DFT results

In the lab, unstrained SnSe (orthorhombic, Pnma) shows a smallest direct gap of 1.2 eV (300 K).
Q: What does r2SCAN meta-GGA give for SnSe (tin(II) selenide) (Cmcm, no. 63) (-1% uniaxial strain along [100])?
A: The calculated minimum vertical band gap is 0.716 eV.